Computed values

With PBEsol on r2SCAN geometries, we obtain for Li replacing Si (Li_Si) in Ti₅Si₃ (No. 193) (element-rich limits at μ_i = μ_i(pure element) or where a vacancy formation energy reaches zero, other compounds neglected) (remark: not checked against measurements) a solution energy (Ti-rich, Li from bulk Li) of 1.46 eV and a solution energy (Si-rich, Li from bulk Li) of 3.69 eV.
Calculations on Hf₀.₅Zr₀.₅O₂:Y (Pca2₁, 6.25% cation-site substitution, 1.56% of O sites vacant for charge balance) (epitaxial constraint: polar phase (001), biaxial strain +3%, orientation of lowest energy for this phase, 1 SQS, Hf₁₅Zr₁₅Y₂O₆₃) with r2SCAN+rVV10 (remark: not checked against measurements) yield an energy relative to the polar Pca21 film of -25.0 meV per formula unit.
With r2SCAN meta-GGA, we obtain for a Si dangling bond (backed by two O and one Ge) with added F near the interface of SiO2 on Ge(001) (1.1 Å into the amorphous SiO2 from interface 2) (remark: one site in one model; the site was built around H, so may be tight; a lower structure may be missing; not checked against measurements) a binding energy (positive if bound) relative to interstitial F 7.1 Å into the Ge (Fermi level at the VBM of Ge) of 2.85 eV, a binding energy (positive if bound) relative to interstitial F 7.1 Å into the Ge (Fermi level at mid-gap of Ge) of 2.85 eV and a binding energy (positive if bound) relative to interstitial F 7.1 Å into the Ge (Fermi level at the CBM of Ge) of 2.85 eV.
With r2SCAN meta-GGA, we obtain for the fcc Cu(111) / 7 atomic planes of Ta-terminated rock-salt TaN(111) / fcc Cu(111) junction (listed from the bottom up, matched at 13:9:13 surface cells, strained by up to 1.5%, each crystal's close-packed rows turned from the last one's by 14° then 14°, the two leads aligned) (remark: this method missed its lab check; an idealized interface) a work of adhesion (between the lower Cu and the TaN) of 4.03 J/m² and a work of adhesion (between the TaN and the upper Cu) of 4.02 J/m².
Calculations on the vacancy–Cl complex (Va_O–Cl_O) in monoclinic ZrO₂ (O site (3 × Zr, 2.05–2.16 Å), q = +3) with r2SCAN meta-GGA (remark: such values missed their lab check, which had only other elements) yield an initial-state Zr 3d binding-energy shift from the perfect crystal (one atom 2.1 Å from the defect's centre) of 0.74 eV, an initial-state Zr 3d binding-energy shift from the perfect crystal (mean over 2 atoms 2.8 Å from the defect's centre, the lower in value of 2 sorts there) of 0.67 eV, an initial-state Zr 3d binding-energy shift from the perfect crystal (one atom 2.8 Å from the defect's centre, the higher in value of 2 sorts there) of 0.81 eV and an initial-state Zr 3d binding-energy shift from the perfect crystal (one atom 3.7 Å from the defect's centre) of 0.53 eV.
With PBEsol on rescaled r2SCAN geometries, we obtain for a suspended (001)-oriented film, 0.59 nm in thickness, of NbAs (No. 109) (asymmetric slab of 4 atomic layers, Nb-terminated top surface) (remark: this method missed its lab check on elements' work functions) a work function (mean of the top and bottom faces) of 4.48 eV.
With HSE06 hybrid DFT, we obtain for a Si dangling bond (backed by three Si, a centre of the Pb family) near the interface of Si4O5N2 on Si(001) (0.9 Å into the Si from interface 1) (remark: one site in one model; shallow levels aren't counted) a stable charge with the Fermi level at the VBM of Si of 0.00 e and a stable charge with the Fermi level at the CBM of Si of -1 e.
Calculations on N on Si's site near the interface of SiO2 on Si(001) (at a depth of 2.8 Å in the Si from interface 1) with HISS (remark: one site in one model; includes a wider rearrangement of the stack; the same calculation in HSE06 missed its lab check) yield a transition level above valence band of Si (+1/0) of 0.18 eV and a transition level above valence band of Si (0/-1) of 0.89 eV.